Calculated properties

Within r2SCAN, polar orthorhombic (Pca21) Hf0.5Zr0.5O2 with Be on 3.12% of the cation sites and compensating vacancies on 1.56% of the O sites ((001) layer under equibiaxial strain of -2%, one Zr16Hf15BeO63 special quasi-random cell, domain-wall-free switching with interchange of spacer and polar sublayers) (remark: the same calculation in r2SCAN+rVV10 missed its lab check; real films switch at far lower fields) is found to have an intrinsic coercive field for forward switching, from the steepest slope of the energy path of 11.6 MV/cm and an intrinsic coercive field for backward switching, from the steepest slope of the energy path of 11.2 MV/cm.

AlN (wurtzite), Li content 8.33% and Ta content 8.33% of cation sites (unstressed, one Al40Li4Ta4N48 SQS, uniform polarity inversion across the flat-layer hexagonal state) was studied in r2SCAN (remark: the same calculation in r2SCAN+rVV10 missed its lab check; real films switch at far lower fields), where its intrinsic coercive field for forward switching, from the steepest slope of the energy path equals 13.9 MV/cm and its intrinsic coercive field for backward switching, from the steepest slope of the energy path equals 14.9 MV/cm.

wurtzite GaN doped with 33.3% Gd on the cation sites ((0001) epitaxial film, biaxial strain of +2%, alloy modelled by one Ga32Gd16N48 SQS, spatially uniform P reversal passing through hexagonal BN-like layers) was studied in r2SCAN (remark: the same calculation in r2SCAN+rVV10 missed its lab check; real films switch at far lower fields), where its intrinsic coercive field for forward switching, from the steepest slope of the energy path equals 25.5 MV/cm and its intrinsic coercive field for backward switching, from the steepest slope of the energy path equals 26.1 MV/cm.

polar orthorhombic (Pca21) Hf0.5Zr0.5O2 with Lu on 6.25% of the cation sites and compensating vacancies on 1.56% of the O sites ((111) layer under equibiaxial strain of 0%, one Hf15Zr15Lu2O63 special quasi-random cell, domain-wall-free switching with interchange of spacer and polar sublayers) was studied in r2SCAN+rVV10 (remark: this method missed its lab check; real films switch at far lower fields), where its intrinsic coercive field for forward switching, from the steepest slope of the energy path equals 11.0 MV/cm and its intrinsic coercive field for backward switching, from the steepest slope of the energy path equals 10.1 MV/cm.

Within r2SCAN, the polar Pca2₁ phase of ZrO2 with 6.25 cat.% La and 6.25 cat.% Ta (ε = -2% (biaxial), (001) film, Zr28La2Ta2O64 SQS supercell, uniform P reversal along the tetragonal-mediated path) (remark: the same calculation in r2SCAN+rVV10 missed its lab check; real films switch at far lower fields) is found to have an intrinsic coercive field for forward switching, from the steepest slope of the energy path of 7.7 MV/cm and an intrinsic coercive field for backward switching, from the steepest slope of the energy path of 8.5 MV/cm.

GaN (wurtzite), Zn content 8.33% and Hf content 8.33% of cation sites ((0001) epitaxial film, biaxial strain of -2%, alloy modelled by one Ga40Zn4Hf4N48 SQS, spatially uniform P reversal passing through hexagonal BN-like layers) was studied in r2SCAN (remark: the same calculation in r2SCAN+rVV10 missed its lab check; real films switch at far lower fields), where its intrinsic coercive field for forward switching, from the steepest slope of the energy path equals 43.6 MV/cm and its intrinsic coercive field for backward switching, from the steepest slope of the energy path equals 42.9 MV/cm.

AlN (wurtzite), Zn content 16.7% and Zr content 16.7% of cation sites ((0001) epitaxial film, biaxial strain of -2%, alloy modelled by one Al32Zn8Zr8N48 SQS, spatially uniform P reversal passing through hexagonal BN-like layers) was studied in r2SCAN+rVV10 (remark: this method missed its lab check; real films switch at far lower fields), where its intrinsic coercive field for forward switching, from the steepest slope of the energy path equals 37.0 MV/cm and its intrinsic coercive field for backward switching, from the steepest slope of the energy path equals 36.8 MV/cm.

Within LDA, Ti-doped polar orthorhombic Hf0.75Zr0.25O2 (Pca2₁) with Ti on 6.25% of cation sites (fully relaxed, one Hf23Zr7Ti2O64 SQS, uniform switching through the tetragonal P4_2/nmc structure) (remark: the same calculation in r2SCAN+rVV10 missed its lab check; real films switch at far lower fields) is found to have an intrinsic coercive field for forward switching, from the steepest slope of the energy path of 13.9 MV/cm and an intrinsic coercive field for backward switching, from the steepest slope of the energy path of 17.9 MV/cm.

wurtzite AlN doped with Mg on 6.25% of cation sites and charge-compensated by vacancies on 2.08% of the N sites (unstressed, one Al45Mg3N47 SQS, uniform polarity inversion across the flat-layer hexagonal state) was studied in LDA (remark: the same calculation in r2SCAN+rVV10 missed its lab check; real films switch at far lower fields), where its intrinsic coercive field for forward switching, from the steepest slope of the energy path equals 23.3 MV/cm and its intrinsic coercive field for backward switching, from the steepest slope of the energy path equals 23.1 MV/cm.

Within PBEsol, polar orthorhombic (Pca21) Hf0.5Zr0.5O2 with Ba on 3.12% of the cation sites and compensating vacancies on 1.56% of the O sites ((111) film, -1% biaxial strain, Zr16Hf15BaO63 SQS cell, homogeneous polarization switching via Pbcm with O crossing the cation planes) (remark: the same calculation in r2SCAN+rVV10 missed its lab check; real films switch at far lower fields) is found to have an intrinsic coercive field for forward switching, from the steepest slope of the energy path of 18.4 MV/cm and an intrinsic coercive field for backward switching, from the steepest slope of the energy path of 17.1 MV/cm.

Within r2SCAN+rVV10, the polar Pca2₁ phase of HfO2 with 6.25 cat.% La and 6.25 cat.% V (fully relaxed, one Hf28La2V2O64 SQS, uniform switching through the tetragonal P4_2/nmc structure) (remark: this method missed its lab check; the tetragonal structure is distorted; real films switch at far lower fields) is found to have an intrinsic coercive field for forward switching, from the steepest slope of the energy path of 9.4 MV/cm and an intrinsic coercive field for backward switching, from the steepest slope of the energy path of 11.3 MV/cm.

Within PBEsol, wurtzite ZnO with Na on 4.17% of the cation sites and Ga on 4.17% of the cation sites (stress-free, one quasi-random Zn44Na2Ga2O48 cell, uniform polarization reversal through the layered hexagonal structure) (remark: the same calculation in r2SCAN+rVV10 missed its lab check; real films switch at far lower fields) is found to have an intrinsic coercive field for forward switching, from the steepest slope of the energy path of 18.7 MV/cm and an intrinsic coercive field for backward switching, from the steepest slope of the energy path of 18.1 MV/cm.

oxygen-doped wurtzite Al0.75Sc0.25N (6.25% of the anion sites) with 2.08% compensating cation vacancies ((0001) epitaxial film, biaxial strain of +3%, alloy modelled by one Al35Sc12N45O3 SQS, spatially uniform P reversal passing through hexagonal BN-like layers) was studied in LDA (remark: the same calculation in r2SCAN+rVV10 missed its lab check; real films switch at far lower fields), where its intrinsic coercive field for forward switching, from the steepest slope of the energy path equals 10.3 MV/cm and its intrinsic coercive field for backward switching, from the steepest slope of the energy path equals 9.0 MV/cm.

Within LDA, wurtzite ZnS doped with 16.7% Mg on the cation sites (unstressed, one Zn40Mg8S48 SQS, uniform polarity inversion across the flat-layer hexagonal state) (remark: the same calculation in r2SCAN+rVV10 missed its lab check; real films switch at far lower fields) is found to have an intrinsic coercive field for forward switching, from the steepest slope of the energy path of 37.5 MV/cm and an intrinsic coercive field for backward switching, from the steepest slope of the energy path of 37.4 MV/cm.

GaN (wurtzite), Mg content 16.7% and Zr content 16.7% of cation sites ((0001) epitaxial film, biaxial strain of -2%, alloy modelled by one Ga32Mg8Zr8N48 SQS, spatially uniform P reversal passing through hexagonal BN-like layers) was studied in r2SCAN (remark: the same calculation in r2SCAN+rVV10 missed its lab check; real films switch at far lower fields), where its intrinsic coercive field for forward switching, from the steepest slope of the energy path equals 34.7 MV/cm and its intrinsic coercive field for backward switching, from the steepest slope of the energy path equals 34.8 MV/cm.

Within PBEsol, wurtzite AlN with Hf on 6.25% of the cation sites and compensating vacancies on 2.08% of the cation sites ((0001) film at -3% biaxial strain, one quasi-random Al44Hf3N48 cell, uniform polarization reversal through the layered hexagonal structure) (remark: the same calculation in r2SCAN+rVV10 missed its lab check; real films switch at far lower fields) is found to have an intrinsic coercive field for forward switching, from the steepest slope of the energy path of 41.5 MV/cm and an intrinsic coercive field for backward switching, from the steepest slope of the energy path of 41.5 MV/cm.

polar orthorhombic (Pca21) HfO2 with Sc on 12.5% of the cation sites and compensating vacancies on 3.12% of the O sites ((111) layer under equibiaxial strain of +2%, one Hf28Sc4O62 special quasi-random cell, domain-wall-free switching with interchange of spacer and polar sublayers) was studied in r2SCAN+rVV10 (remark: this method missed its lab check; real films switch at far lower fields), where its intrinsic coercive field for forward switching, from the steepest slope of the energy path equals 8.5 MV/cm and its intrinsic coercive field for backward switching, from the steepest slope of the energy path equals 9.3 MV/cm.

polar orthorhombic (Pca21) Hf0.5Zr0.5O2 with Sr on 3.12% of the cation sites and compensating vacancies on 1.56% of the O sites (ε = 0% (biaxial), (001) film, Zr16Hf15SrO63 SQS supercell, uniform P reversal along the tetragonal-mediated path) was studied in LDA (remark: the same calculation in r2SCAN+rVV10 missed its lab check; real films switch at far lower fields), where its intrinsic coercive field for forward switching, from the steepest slope of the energy path equals 10.9 MV/cm and its intrinsic coercive field for backward switching, from the steepest slope of the energy path equals 7.7 MV/cm.

Within PBEsol, polar orthorhombic (Pca21) ZrO2 with La on 6.25% of the cation sites and compensating vacancies on 1.56% of the O sites ((001) film, -1% biaxial strain, Zr30La2O63 SQS cell, homogeneous polarization switching via Pbcm with O crossing the cation planes) (remark: the same calculation in r2SCAN+rVV10 missed its lab check; real films switch at far lower fields) is found to have an intrinsic coercive field for forward switching, from the steepest slope of the energy path of 15.1 MV/cm and an intrinsic coercive field for backward switching, from the steepest slope of the energy path of 14.3 MV/cm.

Within r2SCAN+rVV10, polar orthorhombic (Pca21) ZrO2 with Ba on 6.25% of the cation sites and compensating vacancies on 3.12% of the O sites ((001) film, 0% biaxial strain, Zr30Ba2O62 SQS cell, homogeneous polarization switching via Pbcm with O crossing the cation planes) (remark: this method missed its lab check; real films switch at far lower fields) is found to have an intrinsic coercive field for forward switching, from the steepest slope of the energy path of 14.8 MV/cm and an intrinsic coercive field for backward switching, from the steepest slope of the energy path of 14.6 MV/cm.

Within r2SCAN, GaN (wurtzite), Ca content 16.7% and Sn content 16.7% of cation sites (unstressed, one Ga32Ca8Sn8N48 SQS, uniform polarity inversion across the flat-layer hexagonal state) (remark: the same calculation in r2SCAN+rVV10 missed its lab check; real films switch at far lower fields) is found to have an intrinsic coercive field for forward switching, from the steepest slope of the energy path of 31.5 MV/cm and an intrinsic coercive field for backward switching, from the steepest slope of the energy path of 30.6 MV/cm.

Within PBEsol, polar orthorhombic (Pca21) Hf0.25Zr0.75O2 with Ba on 3.12% of the cation sites and compensating vacancies on 1.56% of the O sites (stress-free, one SQS (Zr24Hf7BaO63), homogeneous switching, polar layers become spacers and spacers become polar) (remark: the same calculation in r2SCAN+rVV10 missed its lab check; real films switch at far lower fields) is found to have an intrinsic coercive field for forward switching, from the steepest slope of the energy path of 10.7 MV/cm and an intrinsic coercive field for backward switching, from the steepest slope of the energy path of 9.2 MV/cm.

wurtzite AlN with Ca on 16.7% of the cation sites and Ti on 16.7% of the cation sites ((0001) film at -3% biaxial strain, one quasi-random Al32Ca8Ti8N48 cell, uniform polarization reversal through the layered hexagonal structure) was studied in PBEsol (remark: the same calculation in r2SCAN+rVV10 missed its lab check; real films switch at far lower fields), where its intrinsic coercive field for forward switching, from the steepest slope of the energy path equals 44.6 MV/cm and its intrinsic coercive field for backward switching, from the steepest slope of the energy path equals 45.8 MV/cm.

Within r2SCAN, polar orthorhombic (Pca21) Hf0.5Zr0.5O2 with Ba on 6.25% of the cation sites and compensating vacancies on 3.12% of the O sites ((001) film, -2% biaxial strain, Hf15Zr15Ba2O62 SQS cell, homogeneous polarization switching via Pbcm with O crossing the cation planes) (remark: the same calculation in r2SCAN+rVV10 missed its lab check; real films switch at far lower fields) is found to have an intrinsic coercive field for forward switching, from the steepest slope of the energy path of 16.2 MV/cm and an intrinsic coercive field for backward switching, from the steepest slope of the energy path of 18.0 MV/cm.

Within r2SCAN+rVV10, AlN (wurtzite), Mg content 16.7% and Ti content 16.7% of cation sites ((0001) epitaxial film, biaxial strain of -1%, alloy modelled by one Al32Mg8Ti8N48 SQS, spatially uniform P reversal passing through hexagonal BN-like layers) (remark: this method missed its lab check; real films switch at far lower fields) is found to have an intrinsic coercive field for forward switching, from the steepest slope of the energy path of 30.0 MV/cm and an intrinsic coercive field for backward switching, from the steepest slope of the energy path of 29.3 MV/cm.

wurtzite GaN doped with 33.3% Lu on the cation sites ((0001) epitaxial film, biaxial strain of +2%, alloy modelled by one Ga32Lu16N48 SQS, spatially uniform P reversal passing through hexagonal BN-like layers) was studied in r2SCAN (remark: the same calculation in r2SCAN+rVV10 missed its lab check; real films switch at far lower fields), where its intrinsic coercive field for forward switching, from the steepest slope of the energy path equals 22.5 MV/cm and its intrinsic coercive field for backward switching, from the steepest slope of the energy path equals 22.5 MV/cm.

polar orthorhombic (Pca21) HfO2 with Sc on 3.12% of the cation sites and H on 1.56% of the anion sites (stress-free, one quasi-random Hf31ScO63H cell, uniform polarization reversal with the polar and spacer layers swapping roles) was studied in LDA (remark: the same calculation in r2SCAN+rVV10 missed its lab check; another path to the same state is lower; real films switch at far lower fields), where its intrinsic coercive field for forward switching, from the steepest slope of the energy path equals 23.3 MV/cm and its intrinsic coercive field for backward switching, from the steepest slope of the energy path equals 21.9 MV/cm.

Within LDA, Ti-doped polar orthorhombic HfO2 (Pca2₁) with Ti on 12.5% of cation sites ((001) film, -2% biaxial strain, Hf28Ti4O64 SQS cell, homogeneous polarization switching via Pbcm with O crossing the cation planes) (remark: the same calculation in r2SCAN+rVV10 missed its lab check; real films switch at far lower fields) is found to have an intrinsic coercive field for forward switching, from the steepest slope of the energy path of 17.9 MV/cm and an intrinsic coercive field for backward switching, from the steepest slope of the energy path of 16.8 MV/cm.

Within r2SCAN+rVV10, AlN (wurtzite), Mg content 8.33% and Sn content 8.33% of cation sites (unstressed, one Al40Mg4Sn4N48 SQS, uniform polarity inversion across the flat-layer hexagonal state) (remark: this method missed its lab check; real films switch at far lower fields) is found to have an intrinsic coercive field for forward switching, from the steepest slope of the energy path of 27.5 MV/cm and an intrinsic coercive field for backward switching, from the steepest slope of the energy path of 26.8 MV/cm.

Within PBEsol, GaN (wurtzite), Be content 16.7% and Zr content 16.7% of cation sites (unstressed, one Ga32Be8Zr8N48 SQS, uniform polarity inversion across the flat-layer hexagonal state) (remark: the same calculation in r2SCAN+rVV10 missed its lab check; real films switch at far lower fields) is found to have an intrinsic coercive field for forward switching, from the steepest slope of the energy path of 23.9 MV/cm and an intrinsic coercive field for backward switching, from the steepest slope of the energy path of 23.3 MV/cm.